When the (10-10) surface of LaVN2 (P3121) (11.2 Å film) is calculated with LDA (remark: doubtful), the work function is 3.7 eV. When Ti3SiGe2 (P63/mmc) is calculated with HISS, the density of states within about 0.4 eV of the Fermi level is 0.208 states/eV per atom. We ran rigid-ion Morse (force field) on trigonal Al₂Ge₂O₈Sr (P-3, #147) (remark: without LO-TO splitting) and found that its highest zone-center phonon is 966 cm-1. When the (1 1 0) surface of tetragonal Ag₅Sc₄Zr (P4/mmm, #123) (7.1 Å film) is calculated with PET-OMat-S (machine-learned potential), the surface energy is 1.1 J/m2. We ran PBEsol on Sc5SnTe5 (C2/m) and found that its elastic Debye temperature is 276.9 K. When the (11-20) surface of SrAlSiH (P3m1) (4.2 Å film) is calculated with r²SCAN, the ionization potential is 3.8 eV. We ran r²SCAN on the (0 1 0) surface of orthorhombic BaSi (Pnma, #62) (6.1 Å film) (remark: doubtful: it includes the strain energy of another functional's geometry) and found that its surface energy is 0.6 J/m2. When Hf2MoPd (Fm-3m) is calculated with AM05, the density of states within about 0.4 eV of the Fermi level is 0.521 states/eV per atom.